(100) tetragonal V<sub>7</sub>Co surface in #139, 4.1 Å thick / DFT-r2SCAN / mean distance to the nearest neighbour: 2.352 Å / distance between the film's outermost nuclei: 2.332 Å / shortest distance between two atoms: 2.299 Å
(0001) rh-In<sub>2</sub>O<sub>3</sub> surface, 9.7 Å thick / LAK (remark: doubtful: it includes the strain energy of another functional's geometry) / surface energy: 1.50 J/m2